First-principles data

- anatase titania (space group I41/amd, tetragonal), complex of sulfur substituting for oxygen and an oxygen-site vacancy, most stable configuration on the diffusion path: DFT-PBEsol (remark: a rival form or path lies close; not checked against measurements) minimum principal component of the elastic dipole tensor, charge state +2, Fermi level at the valence band maximum (positive for expansion) 9.0 eV, middle principal elastic dipole moment at charge +2, Fermi level at VBM (sign convention: positive expands the crystal) 13.8 eV, largest principal value of the elastic dipole tensor in charge state +2 with the Fermi level at the VBM (positive for lattice expansion) 16.6 eV
- β-Si3N4(0001) covered with NH2 (6.0 nm⁻²) and NH (6.0 nm⁻²), band of the symmetric N-H stretch of NH2 bonded to Si (one mode per cell) at the reacting site after the step N-H* + HfCl4 → N-HfCl3* + HCl, lateral cell size 1.5 nm²: r2SCAN+rVV10 (remark: not checked against measurements; the product may have lower forms) out-of-plane IR intensity per cell 3.3 km/mol
- Ti at the coincidence interface of Cu(111) with W(110), one solute atom per 1.11 nm², matched at 10:8 surface cells, rotated by 5.3°, W strained by -0.3% and -2.3%: RPBE (remark: the same calculation in r2SCAN missed its lab check; an idealized interface, with no sites tried inside the W; the conductor would break within itself first) Δ(2γ_int) per solute atom in the Rice-Wang model, solute on the Cu fracture surface (negative = embrittling) 0.48 eV
- polar orthorhombic (Pca21) HfO2 with La on 6.25% of the cation sites and H on 3.12% of the anion sites, zero pressure, single Hf30La2O62H2 SQS realization, uniform (no nucleation or domain walls) switching through the tetragonal phase: DFT-r2SCAN (remark: the same calculation in r2SCAN+rVV10 missed its lab check; the tetragonal structure is distorted; real films switch at far lower fields) Ec (intrinsic, max. path slope, forward) 17.7 MV/cm, intrinsic coercive field for backward switching, from the steepest slope of the energy path 10.6 MV/cm
- amorphous oxide of In and Ga in the atomic ratio 1:5, O atom (bonded to 2 In and 1 Ga; 2.59 Å from the defect) at an O vacancy (charge +2; the missing O was bonded to 1 In and 2 Ga; nearest metals Ga at 2.1 Å, Ga at 2.3 Å, In at 2.4 Å, Ga at 3.1 Å and Ga at 3.2 Å): HSE06 on r2SCAN geometries (remark: such values missed their lab check; a learned potential made the glass; includes a lasting rearrangement of the glass) oxygen-17 quadrupolar coupling C_Q 4.94 MHz
- gas-phase protolysis Ta((CH3)3CN)(N(CH3)2)3 + H2O2 → Ta((CH3)3CN)(N(CH3)2)2(OOH) + HN(CH3)2: ωB97M-V//ωB97X-D3(BJ) (remark: this method missed its lab check on activation energies; part of the path wasn't followed, so the barrier may be higher) enthalpy of activation at 298 K (singlet pathway, from separated reactants) -38.2 kJ/mol
- (111) surface of TiN with a full NH overlayer where the next nitrogen layer would lie, Cl atom (in ClH2Si; bonded to Si; accepting 2 H bonds from N) of the adsorbed product of the step N-H* + SiH2Cl2 → N-SiH2Cl* + HCl, adsorbate coverage of 1.08 per nm²: r2SCAN+rVV10 (remark: an idealized termination; the product may have lower forms) length of the Cl–Si bond 2.11 angstrom, minimum H-to-acceptor distance in H-bonds accepted from nitrogen donors 2.55 angstrom, vertical position with respect to the top non-H surface atom prior to adsorption 2.8 angstrom
- PH3 on AlN(0001) with 75% of top Al sites capped by OH and 25% by H2O, adsorbed without dissociation, 1.00/nm²: ωB97M-V//r2SCAN+rVV10 (remark: not checked against measurements; the slab has an unscreened polarization field; the surface is metastable, as it has a lower form) adsorption energy (negative if bound) -0.23 eV
- A-lanthanum(III) oxide, aluminum substituting for lanthanum, charge -1, Cs but nearly C3v symmetry, local vibrational mode: the 4th highest of 4, mainly a stretch of O-Al: DFT-r2SCAN KE(defect Al)/KE(mode) 0.33, squared amplitude of the normalised mass-weighted eigenvector on one O atom at a distance of 1.81 Å from the defect Al 0.28, fraction of the mode's kinetic energy on an O atom 1.79 Å from the defect's Al (largest fraction among 3 such atoms) 0.10, fractional contribution to the mode's kinetic energy from the 2nd largest contributor of 3 oxygen atoms 1.79 Å from the defect's aluminum 0.08, kinetic energy distribution (KED) fraction for the 3rd most contributing of 3 O atoms located 1.79 Å from the defect Al 0.08, vibration angle of the defect's Al atom with respect to the c-axis 1 deg
- the aqueous cleavage of the Si-Si bond of SiH(SiH3)F-SiH3 (a cluster model of silicon) by water (helped by H3PO4), 3 further explicit waters, etchant at 1 mol/L, associative path: ωB97M-V/SMD//B3LYP-D4 (remark: this method missed its lab check) gas-phase electronic term ΔE‡_gas of the Gibbs energy of activation at 25 °C 22.6 kJ/mol, solvation part of ΔG_act (continuum model, T = 25 °C) 30.1 kJ/mol, ZPE contribution to ΔG‡ at 25 °C -3.6 kJ/mol, thermal enthalpy part of the Gibbs energy barrier at 25 °C -1.2 kJ/mol, entropic barrier −TΔS‡ at 25 °C 56.5 kJ/mol
- adlayer of NH2 on Al-terminated D023-ZrAl3(110), simulation cell of 1.47 nm² in the surface plane: rev-vdW-DF2 (remark: not checked against measurements; the surface itself rearranges; at best metastable in rev-vdW-DF2; lies above a mixture of thinner and denser layers in rev-vdW-DF2; may be far too high, as forms that rebuild the surface were set aside) average formation energy per adsorbate with respect to NH3 and H2 gases, 15.0 adsorbates/nm² -0.40 eV
- gaseous CFBrI2, name: bromofluorodiiodomethane: binary-encounter-Bethe (BEB) theory on G0W0 levels//ωB97X-D3(BJ) (remark: this method missed its lab check) σ_max (total electron-impact ionization) 17.3 Å²
- non-crystalline In–Ga–Zn oxide with [In]:[Ga]:[Zn] = 1:2:1, Ga atom (bonded to 4 O; 3.94 Å from the defect) at an O vacancy holding one H (charge -1; as H on metal; the missing O was bonded to 1 In, 1 Ga and 1 Zn; nearest metals Ga at 1.8 Å, Zn at 2.1 Å, In at 2.6 Å, Zn at 3.0 Å and Ga at 3.2 Å): DFT-r2SCAN (remark: not checked against measurements; a learned potential made the glass; it may ionize in a larger cell; metals trap two of the electrons, and in HSE06 such forms are almost never as stable as charge +1; without the cell's charged background, about 0.2 eV higher per unit of positive charge; with the core hole its sign may differ) initial-state chemical shift of the Ga 1s binding energy from its mean in the defect-free film -0.08 eV, ΔEB(Ga 1s, initial state) with respect to the same site in the defect-free cell -0.06 eV
- zinc blende ZnO with Na on 16.7% of the cation sites and B on 16.7% of the cation sites, stress-free, one quasi-random Zn32Na8B8O48 cell: r2SCAN+rVV10 (remark: not checked against measurements) energy difference from the wurtzite phase, E − E_wurtzite 12.7 meV per formula unit
- barium fluoride (space group Fm-3m, cubic), C1 fluorite lattice, fully relaxed shear along [110] on the (001) plane: RPBE Cauchy shear stress at 21% shear strain 3.07 GPa, Cauchy shear stress at 23.3% shear strain 3.11 GPa
- IrF6* ⟶ IrF5* + F* on a 7.6 nm⁻² I-precovered, Si-terminated IrSi(011) surface (b < a < c), simulation cell of 1.57 nm² in the surface plane: optB88-vdW//rev-vdW-DF2 (remark: the same calculation in rev-vdW-DF2 missed its lab check on clean surfaces' barriers; the layer rearranges into a higher form than its reference, and a lower one may exist; the clean surface's value is doubtful) change in transition-state energy from the clean surface, with both energies relative to the gas 2.19 eV